With ωB97M-V/SMD//B3LYP-D4 with 12 explicit outer waters, we obtain for the reaction [Al(H2O)6]³⁺ + C5H8NO2⁻ ⇌ [Al(C5H9NO2)(OH)(H2O)4]²⁺ + H2O in aqueous solution (ligand, in any protonation state: L-prolinate) (remark: this method missed its lab check; the method's mean absolute error on like measurements is 1.8 log units) a log10 of the complex formation constant at 25 °C of 7.8 and a standard molar Gibbs energy of reaction at 25 °C of -44.8 kJ/mol.

Calculations on the aqueous equilibrium [Zr(H2O)8]⁴⁺ + Cl⁻ ⇌ [ZrCl(H2O)7]³⁺ + H2O with r2SCAN-D4/SMD//B3LYP-D4 with 12 explicit outer waters (remark: the same calculation in ωB97M-V/SMD missed its lab check; the method's mean absolute error on like measurements is 1.9 log units) yield a log10 of the complex formation constant at 25 °C of 0.4.

With PBE0-D3(BJ)/SMD//B3LYP-D4 with 12 explicit outer waters, we obtain for the inner-sphere complexation of [Ca(H2O)8]²⁺ with F⁻ in water to give [CaF(H2O)7]⁺ and H2O (remark: the same calculation in ωB97M-V/SMD missed its lab check; the method's mean absolute error on like measurements is 2.2 log units) a log10 of the complex formation constant at 25 °C of 3.2.

With LC-ωPBE-D3(BJ)/SMD//B3LYP-D4 with no outer waters, we obtain for the formation of [Zn(NO3)2(H2O)4] from [Zn(NO3)(H2O)5]⁺ and NO3⁻ in aqueous solution with loss of H2O (ligand, in any protonation state: nitrate) (remark: the same calculation in ωB97M-V/SMD missed its lab check; the method's mean absolute error on like measurements is 8.8 log units) a log10 of the complex formation constant at 25 °C of 0.6.

With r2SCAN-D4/SMD//B3LYP-D4 with no outer waters, we obtain for [Mn(H2O)6]²⁺ + C3H3N2⁻ = [Mn(C3H4N2)(OH)(H2O)4]⁺ + H2O (aqueous) (ligand, in any protonation state: imidazole) (remark: the same calculation in ωB97M-V/SMD missed its lab check; the method's mean absolute error on like measurements is 8.8 log units) a log10 of the complex formation constant at 25 °C of 9.4.

With LC-ωPBE-D3(BJ)/SMD//B3LYP-D4 with no outer waters, we obtain for [Co(H2O)6]²⁺ + CH3O3S⁻ = [Co(CH3O3S)(H2O)5]⁺ + H2O (aqueous) (ligand, in any protonation state: methanesulfonate) (remark: the same calculation in ωB97M-V/SMD missed its lab check; the method's mean absolute error on like measurements is 8.8 log units) a log10 of the complex formation constant at 25 °C of 2.4.

With ωB97M-V/SMD//B3LYP-D4 with 12 explicit outer waters plus a DLPNO-CCSD(T) correction found without them, we obtain for the aqueous complexation reaction [Y(H2O)8]³⁺ + SO4²⁻ = [Y(SO4)(H2O)7]⁺ + H2O (ligand, in any protonation state: sulfate) (remark: the same calculation in ωB97M-V/SMD missed its lab check; the method's mean absolute error on like measurements is 2.3 log units) a log10 of the complex formation constant at 25 °C of 6.3.

Calculations on the reaction [Au(H2O)4]³⁺ + C6H4N3⁻ ⇌ [Au(C6H5N3)(OH)(H2O)2]²⁺ + H2O in aqueous solution (ligand, in any protonation state: benzotriazole) with LC-ωPBE-D3(BJ)/SMD//B3LYP-D4 with no outer waters (remark: the same calculation in ωB97M-V/SMD missed its lab check; the method's mean absolute error on like measurements is 8.8 log units) yield a log10 of the complex formation constant at 25 °C of 45.0.